clean Si(001)-(2×1) under −3.0% biaxial strain, reaction PH3(g) → PH2* + H* (dissociative adsorption) at the two atoms of one dimer (bare Si and bare Si), 2.22 nm² supercell by r²SCAN+rVV10 → P-Si internuclear distance across the new bond in the optimized product structure 2.27 Å, H-Si internuclear distance across the new bond in the optimized product structure 1.49 Å